- SnYb2 (P6_3/mmc), neutral Xe interstitial defect (Xe(i)), 36-atom cell, Sn-rich: SCAN (remark: doubtful: it includes the strain energy of another functional's geometry) formation enthalpy 4.38 eV
- NbNiGe2 (P4/nmm), neutral interstitial Nb (Nb(i)), 32-atom cell, from the pure elements: MACE-MPA-0 (machine-learned potential) formation enthalpy 3.33 eV
- TaZr2HfN4 (P-6m2), neutral antisite Zr on the Hf sublattice (Zr(Hf)), 32-atom cell, from the pure elements: GGA-PBEsol formation enthalpy -0.04 eV
- Cd5Se3Te2 (I-4m2), neutral vacancy on the Cd sublattice (V(Cd)) (site 2 of 3), 30-atom cell, from the pure elements: MACE-MPA-0 (machine-learned potential) formation enthalpy 2.07 eV
- Cd3Zn4Se7 (R3), neutral O interstitial, 28-atom cell, from the pure elements: HSE formation enthalpy 0.24 eV
- CuCrO2 (C2/m), neutral H interstitial, 32-atom cell, from the pure elements: r2SCAN-L (remark: doubtful: it includes the strain energy of another functional's geometry) formation enthalpy 0.89 eV
- HPbSeBr (C2/m), neutral antisite Se on the Pb sublattice (Se(Pb)), 24-atom cell, from the pure elements: rVV10 formation enthalpy 1.72 eV
- Pt6CoMn (P4/mmm), neutral vacancy on the Pt sublattice (V(Pt)) (next to 4 Mn and 8 Pt), 32-atom cell, from the pure elements: r2SCAN+rVV10 (remark: not the ground state; doubtful: it includes the strain energy of another functional's geometry) formation enthalpy 1.94 eV
- Ta3HfC2 (P6_3/mmc), neutral vacancy on the Hf sublattice (V(Hf)), 48-atom cell, from the pure elements: r²SCAN formation enthalpy 3.10 eV
- In4Se3S (P-3m1), neutral vacancy on the S sublattice (V(S)), 48-atom cell, from the pure elements: rVV10 formation enthalpy 2.42 eV
- Ru6TaHf5 (Immm), neutral antisite Hf on the Ru sublattice (Hf(Ru)) (next to 6 Hf, 6 Ru and 2 Ta), 24-atom cell, from the pure elements: PET-OMAD-S (machine-learned potential) formation enthalpy 2.65 eV
- In2Ag (Fm-3m), neutral O interstitial defect (O(i)), 24-atom cell, Ag-rich: r2SCAN+rVV10 (remark: doubtful) formation enthalpy -1.13 eV
- GaRh2V (I4/mmm), neutral antisite Ga on the vanadium sublattice (Ga(V)), 32-atom cell, from the pure elements: GGA-PBEsol formation enthalpy -0.07 eV
- Al8Cu4U (I4/mmm), neutral antisite U on the Cu sublattice (U(Cu)), 26-atom cell, from the pure elements: SevenNet-l3i5 (machine-learned potential) formation enthalpy 1.89 eV
- OsRb2F6 (P-3m1), neutral interstitial F (F(i)), 27-atom cell, from the pure elements: GGA-PBEsol formation enthalpy -1.75 eV
- In4ZnCdO8 (R3m), neutral antisite Cd on the Zn sublattice (Cd(Zn)), 56-atom cell, from the pure elements: r2SCAN+D4 formation enthalpy 0.68 eV